HSE06 run on ordered Mg0.5Zn0.5InAsSe (space group Pm) finished: volume = 27 Å³ per atom
HLE16 run on TlNbOF4 (space group C2), (100) slab, d_slab = 9.3 Å finished: electron affinity = 6.2 eV
r2SCAN run on MnNiSe2 (space group P-3m1), neutral selenium vacancy defect (Vac_Se), vs. pure elements, 36 atoms/cell (remark: doubtful: the cell may not be fully relaxed) finished: formation energy = 1.7 eV
r2SCAN run on MgZn2Se2Te (space group Imm2), (100) slab, d_slab = 6.2 Å finished: ionization energy = 5.9 eV